DFT results

Ni₂PtTeO₆ (R3, No. 146), uniaxial [112̄0] strain of -2.4%, laterally clamped | DFT-PBE | largest spin moment on one atom: 1.543 μB | energy relative to the unstrained cell: 5.196 meV/atom | uniaxial stress, positive in tension: -5.676 GPa
sodium lithium chromium fluoride NaLiCrF₅ (P1̄, No. 2) | DFT-r2SCAN | largest spin moment on one atom: 2.870 μB
LiCu3V2F12 (Cmmm) | DFT-r2SCAN | largest spin moment on one atom: 1.830 μB
VCl₂I₂ (Cmmm, No. 65), in the unit cell of TaCl₂I₂ | r2SCAN+D3(BJ) | largest spin moment on one atom: 1.152 μB